1. In5Al3P3Sb5 [Pm]: SevenNet-l3i5 (machine-learned potential) Voigt–Reuss–Hill shear modulus 20.03 GPa, E_Hill 52.68 GPa, highest phonon frequency at q = 0 for the cell used in the calculation 378.7 cm^-1, Poisson's ratio (Hill) 0.315, empirically estimated Vickers hardness 3.025 GPa, longitudinal wave speed cL in a polycrystal 3.981 km/s